Simulation summary

formula  space group  functional  result
InAu2SbBi2  No. 8  HSEsol  average volume per atom 26.1 Å³/atom
Sn2Ca6O  No. 164  r²SCAN+D3(BJ)-ATM  formation enthalpy -1.24 eV atom⁻¹